First-principles data

HSE06+BSE gives trigonal Mg2ZnO3 (space group P-3m1, No. 164) (keeping the Mg2CdO3 lattice) a refractive index at 589 nm including excitonic effects of 1.988.
HSE06+BSE predicts that wurtzite-derived beryllium silicon nitride has a refractive index at 589 nm including excitonic effects of 2.157.
G0W0+BSE gives B3 beryllium sulfide ((111) plane strained biaxially by -1.5%, remaining dimensions unchanged) a refractive index at 589 nm including excitonic effects of 2.428.
HSE06+BSE predicts that AlB4N5 (space group I-4) (at 2 GPa) has a refractive index at 589 nm including excitonic effects of 2.147.
HSE06+BSE gives trigonal BeZnTe2 (space group P3m1, No. 156) (-1.5% biaxial strain parallel to (0001)) a refractive index at 589 nm including excitonic effects of 3.115.
HSE06+BSE gives tetragonal BeZnO2 (space group I-42d, No. 122) (+1% biaxial strain parallel to (100)) a refractive index at 589 nm including excitonic effects of 1.963.
HSE06+BSE gives monoclinic CaGe2O5 a refractive index at 589 nm including excitonic effects of 1.898.
G0W0+BSE gives zinc-blende aluminum nitride (+2.25% shear, axes [110] and [001]) a refractive index at 589 nm including excitonic effects of 2.234. Experiment gives unstrained AlN (P63mc) a refractive index of 2.15 (infrared).
HSE06+BSE gives orthorhombic Cs3NbO4 (space group Imm2, No. 44) a refractive index at 589 nm including excitonic effects of 1.867.
HSE06+BSE predicts that monoclinic SrGa4O7 (space group C2/c, No. 15) (+1.6% uniaxial deformation along [001]) has a refractive index at 589 nm including excitonic effects of 1.876.
G0W0+BSE predicts that SrClI (space group P4/nmm) (on the lattice of SrBrI) has a refractive index at 589 nm including excitonic effects of 1.970.
HSE06+BSE gives Ga2O3 (space group R3m) a refractive index at 589 nm including excitonic effects of 2.060. As measured, Ga2O3 (C2/m) has a refractive index of 1.93.